[B3LYP-D4/C-PCM] second transition state in the aqueous cleavage of the Si-F bond of Si(OSiH3)3-F (a cluster model of fluorinated SiO2) by HO2⁻ (keeping its O-O bond), 3 further explicit waters, etchant at 1 mol/L, associative path; at this point: Si-F breaks: distance between the central Si and the leaving F = 2.317 Å, magnitude of the imaginary wavenumber = 106 cm-1
[ωB97X-D3(BJ)] the transition state of the gas-phase insertion SiF4 + SiCl2 → SiCl2FSiF3, singlet path: length of the breaking Si–F bond = 1.77 Å, bond order (Mayer) of the Si–F bond undergoing cleavage = 0.67, length of the forming Si–Si bond = 2.40 Å, Mayer BO (Si-Si, forming) = 0.70, forming Si–F bond length = 1.95 Å, Mayer bond order of the developing silicon–fluorine bond = 0.46
[ωB97X-D3(BJ)] gaseous SiF(OMe)3, name: fluorotrimethoxysilane: d(Si–F) = 1.604 Å, Si–O distance (center to ligand) = 1.617 Å, narrowest F–Si–O angle = 108 deg, largest ∠F–Si–O = 109 deg, angle subtended at Si by two O atoms = 110 deg
[ωB97X-D3(BJ)] homogeneous gas-phase silylation step MoO2F2 + Si2H6 → MoO2(SiH3)F + SiH3F: d(Si–F) of the new bond in the second product = 1.61 Å, Mayer bond order of the new Si-F bond in the second product = 1.06, charge on the silicon centre in the second product by Hirshfeld partitioning = 0.43 e
[ωB97X-D3(BJ)] gaseous SiFBr2I⁺, doublet, cation of: dibromofluoroiodosilane: d(Si–F) = 1.560 Å, smallest silicon–bromine internuclear separation (central atom to ligand) = 2.119 Å, largest Si–Br separation between centre and ligand = 2.187 Å, d(Si–I) = 2.463 Å, angle subtended at Si by two Br atoms = 118 deg, narrowest Br–Si–F angle = 112 deg
[ωB97X-D3(BJ)] TS of the ligand exchange SiF4(g) + AlCl3(g) → SiClF3(g) + AlCl2F(g), singlet path: length of the breaking Si–F bond = 1.79 Å, bond order (Mayer) of the Si–F bond undergoing cleavage = 0.66, length of the breaking Al–Cl bond = 2.21 Å, bond order (Mayer) of the Al–Cl bond undergoing cleavage = 0.77, forming Si–Cl bond length = 2.34 Å, Mayer bond order of the developing silicon–chlorine bond = 0.66
[ωB97X-D3(BJ)] reactant adduct in the vapor-phase protolysis step SiF4 + N2H4 → SiF3NHNH2 + HF, singlet: Si-F bond length (bond that breaks during the reaction) = 1.61 Å, Si–F Mayer BO (bond cleaved in the reaction) = 1.05, H-N bond length (bond that breaks during the reaction) = 1.02 Å, H–N Mayer BO (bond cleaved in the reaction) = 0.98, Si–N distance (bond formed in the reaction) = 2.04 Å, Si-N Mayer bond order (bond formed by the reaction) = 0.70
[ωB97X-D3(BJ)] post-reaction complex of the ligand exchange IrF6 + SiH2Cl2 → IrHF5 + SiHCl2F in the gas phase, quartet: Si–F distance (bond formed in the reaction) = 1.58 Å, Si-F Mayer bond order (bond formed by the reaction) = 1.16
[B3LYP-D4/C-PCM] second intermediate in the aqueous cleavage of the Si-F bond of SiF3-F by NH3, 3 further explicit waters, etchant at 1 mol/L, associative path; at this point: adduct: distance between the central Si and the leaving F = 1.662 Å, Si-O bond length (entering group) = 1.805 Å, angle θ between the newly formed bond and the bond to the leaving group (LG) = 177 deg
[ωB97X-D3(BJ)] gaseous SiF(NMe2), name: (dimethylamido)fluorosilicon: d(Si–F) = 1.631 Å, d(Si–N) = 1.704 Å, F–Si–N angle = 100 deg
[ωB97X-D3(BJ)] encounter complex for gas-phase conversion of RuF5 and SiH2Cl2 into RuClF4 and SiH2ClF by ligand exchange, quartet: Si–F distance (bond formed in the reaction) = 2.69 Å, Si-F Mayer bond order (bond formed by the reaction) = 0.07
[ωB97X-D3(BJ)] SiF4 + AlH(CH3)2 → SiHF3 + Al(CH3)2F (gas-phase ligand exchange): Si–F bond distance (reacting bond, first reactant) = 1.57 Å, Si-F Mayer BO (reacting bond, reactant 1) = 1.20, Si partial charge in the first reactant (Hirshfeld scheme) = 0.69 e, Al–H interatomic distance for the bond undergoing reaction in the second reactant = 1.59 Å, MBO of the reacting Al–H bond in reactant 2 = 0.94, Hirshfeld charge of the aluminum atom in the second reactant = 0.55 e
[B3LYP-D4/C-PCM] first intermediate in the aqueous cleavage of the Si-F bond of SiF3-F by HO2⁻ (keeping its O-O bond), 3 further explicit waters, etchant at 1 mol/L, associative path; at this point: adduct: distance between the central Si and the leaving F = 1.682 Å, Si-O bond length (entering group) = 1.706 Å, angle θ between the newly formed bond and the bond to the leaving group (LG) = 85 deg
[ωB97X-D3(BJ)] transition state of the gas-phase reaction RuO4 + SiF(OSiH3)3 → RuO3(OSi(OSiH3)3)F, singlet path; second reactant: a molecular model of a fluoride; surface modeled: silica: length of the breaking Si–F bond = 2.18 Å, bond order (Mayer) of the Si–F bond undergoing cleavage = 0.25, forming Ru–F bond length = 2.05 Å, Mayer bond order of the developing ruthenium–fluorine bond = 0.55, forming Si–O bond length = 1.72 Å, Mayer bond order of the developing silicon–oxygen bond = 0.84
[B3LYP-D4/C-PCM] second transition state in the aqueous cleavage of the Si-F bond of Si(OH)F2-F by water, 3 further explicit waters, in pure water, associative path; at this point: H transfer: distance between the central Si and the leaving F = 1.703 Å, magnitude of the imaginary wavenumber = 397 cm-1
[ωB97X-D3(BJ)] the product complex of the gas-phase ligand exchange IrF6 + SiH3N(CH3)2 → Ir(N(CH3)2)F5 + SiH3F, quartet: Si–F distance (bond formed in the reaction) = 1.62 Å, Si-F Mayer bond order (bond formed by the reaction) = 0.98
[B3LYP-D4/C-PCM] aqueous Si(OH)3-F, before any attack on the bond shown by the dash: distance between the central Si and the leaving F = 1.612 Å
[B3LYP-D4/C-PCM] second intermediate in the aqueous cleavage of the Si-F bond of Si(OSiH3)3-F (a cluster model of fluorinated SiO2) by water, 3 further explicit waters, in pure water, associative path; at this point: adduct: distance between the central Si and the leaving F = 1.688 Å
[B3LYP-D4/C-PCM] second transition state in the aqueous cleavage of the Si-F bond of Si(OSiH3)2(OH)-F (a cluster model of fluorinated SiO2) by water (helped by HF), 3 further explicit waters, etchant at 1 mol/L, associative path; at this point: H transfer: distance between the central Si and the leaving F = 1.731 Å, magnitude of the imaginary wavenumber = 530 cm-1
[ωB97X-D3(BJ)] gaseous SiF(OMe)2, name: fluorodimethoxosilicon: d(Si–F) = 1.604 Å, Si–O distance (center to ligand) = 1.628 Å, narrowest F–Si–O angle = 106 deg, largest ∠F–Si–O = 110 deg, angle subtended at Si by two O atoms = 108 deg
[ωB97X-D3(BJ)] gaseous SiFCl2Br, name: bromodichlorofluorosilane: d(Si–F) = 1.580 Å, Si–Cl distance (center to ligand) = 2.013 Å, d(Si–Br) = 2.171 Å, Br–Si–Cl angle = 111 deg, Br–Si–F angle = 109 deg, angle subtended at Si by two Cl atoms = 110 deg
[B3LYP-D4/C-PCM] third transition state in the aqueous cleavage of the Si-F bond of SiF3-F by H3PO4, 3 further explicit waters, etchant at 1 mol/L, associative path; at this point: Si-F breaks and H transfer: distance between the central Si and the leaving F = 2.435 Å, magnitude of the imaginary wavenumber = 49 cm-1
[PBE0-D3(BJ)] gaseous SiF4(C2H4): Si-F bond length (central atom to ligand) = 1.564 Å, Si-C bond length (central atom to ligand) = 3.629 Å, central Si atomic charge from intrinsic atomic orbitals = 2.16 e, atoms-in-molecules (AIM) charge of the central Si atom = 3.35 e
[B3LYP-D4/C-PCM] second intermediate in the aqueous cleavage of the Si-F bond of SiF3-F by H3PO4, 3 further explicit waters, etchant at 1 mol/L, associative path; at this point: adduct: distance between the central Si and the leaving F = 1.713 Å